## (111) face of TiN with a full O adlayer, one-third H-capped, occupying the positions of the missing next N layer, C atom (in a molecule with no bond to the surface; bonded to 3 H and O) of intact adsorbed MeOH, adsorbed at a surface density of 1.08 × 10¹⁴ per cm²
r2SCAN+rVV10 results
remark: an idealized termination
C-H bond distance: 1.09 Å
C-O bond distance: 1.43 Å
height above the topmost non-hydrogen atom of the adsorbate-free surface: 2.9 Å

## pristine β-Ga2O3(010), C atom (in C2H6Al; bonded to 3 H and Al, and to Ga of the surface) of reacted AlMe3 (split into C2H6Al (on Ga and O) and CH3 (on Ga)), adsorbed at a surface density of 0.73 × 10¹⁴ per cm²
r2SCAN+rVV10 results
remark: the surface is metastable, as it has a lower form; other products may be lower
C-H bond distance: 1.10 Å
C-Al bond distance: 2.13 Å
C–Ga bond length to the surface: 2.10 Å
height above the topmost non-hydrogen atom of the adsorbate-free surface: 1.8 Å

## amorphous HfO2 with a surface fluorine density of 6.7 nm⁻², C atom (bonded to 3 H and Ga; C-Ga 1.99 Å) of intact adsorbed GaMe3, adsorbed at a surface density of 0.84 × 10¹⁴ per cm²
r2SCAN+rVV10 results
remark: one small patch, and a learned potential made the glass; the surface is metastable, as it has a lower form
C-H bond distance: 1.09 Å
height above the topmost non-hydrogen atom of the adsorbate-free surface: -0.7 Å

## clean GaN(10-10), C atom (bonded to H and 2 C; C-C 1.38 to 1.41 Å) of intact adsorbed Pt(MeCp)Me3, adsorbed at a surface density of 1.01 × 10¹⁴ per cm²
r2SCAN+rVV10 results
remark: partly dissociated, with a bond stretched by over 18%; at best metastable, as a reacted form is lower
C-H bond distance: 1.08 Å
height above the topmost non-hydrogen atom of the adsorbate-free surface: 3.6 Å

## clean Si0.5Ge0.5(100)-p(2×2) with buckled dimers, C atom (bonded to 2 H, O and C) of intact adsorbed EtOH, adsorbed at a surface density of 0.82 × 10¹⁴ per cm²
r2SCAN+rVV10 results
remark: one random arrangement of the alloy
C-H bond distance: 1.09 Å
C-O bond distance: 1.48 Å
d(C–C): 1.50 Å
height above the topmost non-hydrogen atom of the adsorbate-free surface: 1.2 Å

## adsorbate-free Co(0001), C atom (bonded to H and 2 C, and to Co of the surface) of intact adsorbed MgCp2, adsorbed at a surface density of 1.19 × 10¹⁴ per cm²
r2SCAN+rVV10 results
remark: partly dissociated, with a bond stretched by over 18%; at best metastable, as a reacted form is lower
C-H bond distance: 1.11 Å
d(C–C): 1.44 Å
C–Co bond length to the surface: 2.37 Å
height above the topmost non-hydrogen atom of the adsorbate-free surface: 2.1 Å

## bare cubic TaN(100), distorted, C atom (bonded to H, 2 C and Ru; one of 6 alike) of intact adsorbed Ru(EtCp)2, coverage 0.65 per nm²
r2SCAN+rVV10 results
remark: the thin slab distorts; the surface is metastable, as it has a lower form; a lower magnetic state wasn't used; partly dissociated, with a bond stretched by over 18%; a bond of the surface opens
C-H bond distance: 1.08 Å
shortest C-C bond distance: 1.41 Å
longest C–C bond length: 1.42 Å
C-Ru bond distance: 2.50 Å
height above the topmost non-hydrogen atom of the adsorbate-free surface: 4.2 Å

## a-SiO2 with OH coverage of 4.1 nm⁻², C atom (in C4H10AlO; bonded to 3 H and C; one of 2 alike) of the adsorbed product of the step O-H* + AlMe2(OiPr) → O-AlMe(OiPr)* + CH4, adsorbed at a surface density of 0.69 × 10¹⁴ per cm²
r2SCAN+rVV10 results
remark: one small patch, and a learned potential made the glass; the surface is metastable, as it has a lower form; the product may have lower forms
C-H bond distance: 1.09 Å
d(C–C): 1.52 Å
height above the topmost non-hydrogen atom of the adsorbate-free surface: 2.1 Å

## adsorbate-free Ru(0001), C atom (bonded to H and 2 C, and to 2 Ru of the surface) of intact adsorbed Mo(C6H6)2, adsorbed at a surface density of 0.99 × 10¹⁴ per cm²
r2SCAN+rVV10 results
remark: partly dissociated, with a bond stretched by over 18%; at best metastable, as a reacted form is lower
C-H bond distance: 1.11 Å
shortest C-C bond distance: 1.46 Å
longest C–C bond length: 1.47 Å
smallest r(C–Ru) to a substrate atom: 2.34 Å
d_max(C–Ru) to the surface: 2.56 Å
height above the topmost non-hydrogen atom of the adsorbate-free surface: 1.9 Å

## clean 4H-SiC (11-20), C atom (in C5H7O2; bonded to H and 2 C, and to C of the surface) of reacted acetylacetone (enol) (split into C5H7O2 (on C and Si) and H (on C)), adsorbed at a surface density of 0.93 × 10¹⁴ per cm²
r2SCAN+rVV10 results
remark: other products may be lower
C-H bond distance: 1.09 Å
d(C–C): 1.53 Å
C–C bond distance to the substrate surface: 1.53 Å
height above the topmost non-hydrogen atom of the adsorbate-free surface: 1.4 Å

## bare Ta(110), C atom (bonded to 2 H, O and C) of intact adsorbed EtOH, coverage 0.81 per nm²
r2SCAN+rVV10 results
remark: at best metastable, as a reacted form is lower
C-H bond distance: 1.09 Å
C-O bond distance: 1.48 Å
d(C–C): 1.50 Å
height above the topmost non-hydrogen atom of the adsorbate-free surface: 3.1 Å

## clean amorphous InGaZnO4 surface, C atom (in C2H6N; bonded to 3 H and N; C-N 1.48 Å; one of 2 alike) of the adsorbed product of the step Hf(NMe2)3* → Hf(NMe2)2* + NMe2* (earlier: Hf(NMe2)4 dissociates at its bond to NMe2), adsorbed at a surface density of 0.86 × 10¹⁴ per cm²
r2SCAN+rVV10 results
remark: one small patch, and a learned potential made the glass; the product may have lower forms
C-H bond distance: 1.09 Å
height above the topmost non-hydrogen atom of the adsorbate-free surface: 0.1 Å

## Si(100)-(2×1):H with H–Si–Si–H dimers, C atom (in C8H18N2Ni; bonded to 3 H and C; C-C 1.50 Å) of the adsorbed product of the step Si-H* + Ni(iPr-amd)2 → Si-Ni(iPr-amd)* + HiPr-amd (iPr-amd = N,N'-diisopropylacetamidinato), adsorbed at a surface density of 0.85 × 10¹⁴ per cm²
r2SCAN+rVV10 results
remark: the product may have lower forms
C-H bond distance: 1.09 Å
height above the topmost non-hydrogen atom of the adsorbate-free surface: 5.5 Å

## bare Cu(111), C atom (bonded to 2 H, N and C) of intact adsorbed (3-aminopropyl)triethoxysilane, coverage 0.67 per nm²
r2SCAN+rVV10 results
C-H bond distance: 1.10 Å
C-N bond distance: 1.48 Å
d(C–C): 1.51 Å
height above the topmost non-hydrogen atom of the adsorbate-free surface: 3.0 Å

## 0.5 ML O(3-fold hollow)/W(110)-(2×1), C atom (in C2H6In; bonded to 3 H and In; one of 2 alike) of the adsorbed product of the step InMe3 → InMe2* + Me*, adsorbed at a surface density of 0.88 × 10¹⁴ per cm²
r2SCAN+rVV10 results
remark: the product may have lower forms
C-H bond distance: 1.09 Å
C-In bond distance: 2.18 Å
height above the topmost non-hydrogen atom of the adsorbate-free surface: 2.5 Å

## adsorbate-free Ir(111), C atom (in C7H9Ru; bonded to 2 H and 2 C) of the adsorbed product of the step Ru(EtCp)2 → Ru(EtCp)* + EtCp*, adsorbed at a surface density of 0.98 × 10¹⁴ per cm²
r2SCAN+rVV10 results
remark: the product may have lower forms
C-H bond distance: 1.10 Å
shortest C-C bond distance: 1.49 Å
longest C–C bond length: 1.52 Å
height above the topmost non-hydrogen atom of the adsorbate-free surface: 3.6 Å

## amorphous Al2O3 with 7.2 OH per nm², C atom (bonded to 2 H, C and P) of intact adsorbed BuPO3H2, coverage 0.45 per nm²
r2SCAN+rVV10 results
remark: one small patch, and a learned potential made the glass; the surface is metastable, as it has a lower form
C-H bond distance: 1.09 Å
d(C–C): 1.54 Å
C-P bond distance: 1.78 Å
height above the topmost non-hydrogen atom of the adsorbate-free surface: 2.2 Å